Calculated properties

## L12 Pt$_{3}$In [Pm$\bar{3}$m, No. 221], uniaxial strain ε = +1.2% along [001]
PET-OMat-S (machine-learned potential) results
softest optical mode frequency at q = 0 (negative if unstable): 91.27 cm^-1

## Ca$_{2}$PdIn [P4/mmm, No. 123]
PET-OMat-S (machine-learned potential) results
remark: doubtful: it relaxed to a cell whose proportions differ from the given one's by over 8%
softest optical mode frequency at q = 0 (negative if unstable): 50.84 cm^-1